Calculated properties

- AgCuGa2Te2Se2 [C2], Mg on Ga's site, site 2b at 0 0.27 0.5, in the growth that favours it most: r²SCAN+rVV10 with HSE06 band edges defect formation energy E^f for a mid-gap Fermi level 0.41 eV
- Cl2Hg2O2Sr [P21/c, No. 14], O-site N, 4e (0.33, 0.08, 1.0): r²SCAN with HSE06 band edges FWHM at 300 K of the luminescence from hole capture by a centre of charge -1 0.51 eV
- rock-salt NbC [Fm-3m], C and Nb on each other's sites, charge: 0: r²SCAN close anti-site pair energy 14.26 eV
- AuInPr(0001) surface [P-62m, No. 189], top layer Pr3Au, then Au2In3 and, on the other side, top layer Au2In3, then Pr3Au: r²SCAN mean E_surf 1.21 J m-2, tensile surface stress averaged over both faces and all in-plane directions 0.6 N/m
- GeNb2Te4 [P21/c, No. 14], Te-site As, 4e (0.06, 0.01, 0.38): r²SCAN+rVV10 with HSE06 band edges (0/-) charge transition level above the VBM 0.03 eV, (0/-) charge transition level below the CBM 0.21 eV
- ordered TiGe0.125Si0.875(01-1) surface [P-1, No. 2], top layer Ti, then Si: r²SCAN vacuum work function 3.88 eV
- As2Ge4Te7 [R-3m, No. 166]: HSE calculated electronic band gap of a single layer 0.38 eV
- O20Sn7Ti3 [Cmmm, No. 65], O-site N, 4h site at (0.19, 0, 0.5): r²SCAN with HSE06 band edges (0/-) charge transition level above the VBM 1.99 eV, (0/-) charge transition level below the CBM 1.72 eV
- Cl2Nd2O7Ta2(010) surface [C2/m, No. 12], top layer Cl2Nd2O7Ta2, then Cl2Nd2O7Ta2: r²SCAN surface energy γ 1.08 J m-2
- Th2S3-type Ti2O3 [Pnma], (001) surface, ending in TiO over O, from the bulk band edges: r²SCAN+U conduction band minimum below the vacuum level 2.89 eV
- Ba2Se4Si [P21/m, No. 11], interstitial Si: HSE (4+/2+) charge transition level above the VBM 0.12 eV, (4+/2+) charge transition level below the CBM 3.13 eV, (2+/0) charge transition level above the VBM 1.46 eV, (2+/0) charge transition level below the CBM 1.79 eV, (0/-) charge transition level above the VBM 1.90 eV, (0/-) charge transition level below the CBM 1.35 eV
- Ca0.5Sr3.5IrO6 [R-3c], random alloy: r²SCAN ΔH_f -2.52 eV per atom